First-principles data

r²SCAN run on a Ga dangling bond (backed by three N) near the interface of SiO2 on the polar faces of GaN, 0.7 Å into the GaN from interface 1, the Ga face, (0001), of GaN against SiO2, total charge 0, reaction: Ga• + H2 → Ga-H + H (remark: one path at one site in one model; the released atom ends up bonded, not free; not checked against measurements) finished: ΔEIS vs. DB⁰ + H2(g) = -0.01 eV, ETS − E(DB⁰) − E(H2, gas) = 0.80 eV, final-state energy relative to the isolated neutral dangling bond and gas-phase H2 = 0.58 eV, total-energy change from separated reactants to separated products = 1.33 eV